DFT results

zincblende boron nitride, Cu atom occupying a B lattice site, charge -2 | DFT-r2SCAN | distance from Cu to N (the 4 nearest N) 1.83 Å | stretching force constant between Cu and N (the 4 nearest N) 16.2 eV/Å²